Computed values

Formula	Symmetry	Case	Functional	Average screening contribution to the Te 3d5/2 shift [eV]
Al2ZrTe4Br2	P-3m1, No. 164	element: Te	r²SCAN	0.97
magnesium aluminum telluride MgAl2Te4	R-3m, No. 166	element: Te	r²SCAN	1.18
platinum scandium telluride PtScTe4	P-3m1, No. 164	element: Te	r²SCAN	0.24